Calculated properties

According to r2SCAN+rVV10, Mg4/Ta(110) (lowest-energy flat-lying configuration) has a shortest Mg-Mg bond length in the cluster of 3.09 angstrom, a nearest-neighbour distance to surface Ta of 2.88 angstrom, a Bader net charge on the supported cluster (positive = electron-deficient) of 3.79 e, a cluster net spin magnetic moment from Hirshfeld analysis of 0.0 μB and a cluster/support interaction energy with the isolated cluster kept at its adsorbed geometry (positive for attraction) of 8.33 eV.
At the r2SCAN+rVV10 level, a 6-atom Mg cluster on clean beta-phase Si3N4(0001) (minimum-energy piled-up or vertical arrangement) (remark: an atom lies within the surface; the surface is metastable, as it has a lower form) shows a shortest Mg-Mg bond length in the cluster of 3.13 angstrom, a nearest-neighbour distance to surface N of 2.05 angstrom, a cluster net spin magnetic moment from Hirshfeld analysis of 0.0 μB and a cluster/support interaction energy with the isolated cluster kept at its adsorbed geometry (positive for attraction) of 16.90 eV.
At the DFT-PBEsol level, Mg_3 on θ-TaN(0001) terminated by 1 ML NH at the next N sites (minimum-energy piled-up or vertical arrangement) (remark: an idealized termination) shows a shortest Mg-Mg bond length in the cluster of 3.14 angstrom, a nearest-neighbour distance to surface N of 2.07 angstrom, a Bader net charge on the supported cluster (positive = electron-deficient) of 2.27 e, a cluster net spin magnetic moment from Hirshfeld analysis of 0.0 μB and a cluster/support interaction energy with the isolated cluster kept at its adsorbed geometry (positive for attraction) of 3.86 eV.